First-principles data

crystal & symmetry & theory & net magnetic moment μ [μB/atom] \\
\hline
tetragonal Ba$_2$Zr$_3$Ti$_2$O$_9$ & P4/mmm & DFT (r2SCAN) & 0.00 \\
hexagonal ordered MnSe$_{0.5}$S$_{0.5}$ & P-6m2 & hybrid DFT (HSE06) & 0.00 \\
Rb3AuH5 & I4/mcm & DFT (r2SCAN) & 0.00 \\
cubic Pd$_9$Te$_8$ & Fm-3m & DFT (PBE) & 0.00 \\